Calculated properties

Formula	Space group	Case	Theory	Remark	Result
amorphous InGaZnO₄ with 6.9 OH groups/nm²	-	C atom (in CO2; bonded to 2 O, and to O of the surface) of reacted CO2 (turned into CHO3 (with OH from the slab, on In and Zn)), θ = 0.86 nm⁻²	PBEsol ΔSCF on r2SCAN+rVV10 geometries	its lab check passed, but had no case like this; one small patch, and a learned potential made the glass; the surface is metastable, as it has a lower form; other products may be lower; less sure, as electrons probably drifted into a level that the hole pulls down	carbon 1s ionisation energy referred to the adsorbate-free surface's vacuum level after calibration against a single measured line 294.56 eV
tetragonal (P42/nmc) HfO₂:Y,F with Y at a cation-site fraction of 6.25% and F at an anion-site fraction of 3.12%	-	zero pressure, one Hf₃₀Y₂O₆₂F₂ SQS	r2SCAN+rVV10	the tetragonal cell is distorted, and is tetragonal only on average	effective coordination number of yttrium 7.5; mean Y bond length 2.304 angstrom; effective coordination number of hafnium 6.6; mean Hf bond length 2.130 angstrom; effective coordination number of oxygen 3.3; mean O bond length 2.138 angstrom
hcp ruthenium	-	relaxed using the r2SCAN functional	HSE06 + Boltzmann transport with a constant mean free path	the same calculation in r2SCAN missed its lab check	single-band carrier concentration at 295 K from the absolute value of the mean R_H 24.7 ×10²² cm⁻³; Hall mobility per nm of mean free path at 295 K 0.544 cm² V⁻¹ s⁻¹
monoclinic hafnium oxide	#14	vacant oxygen site, charge 0, on the O site with 4 Hf at 2.14 to 2.25 Å, atom: O with 4 Hf at 2.11 to 2.29 Å, 2.5 Å from the defect	r²SCAN	the vacancy's electrons may be shared out unevenly	ground-state q_Bader(O) -1.37 e; Bader charge difference Δq of O (defective minus pristine crystal) -0.02 e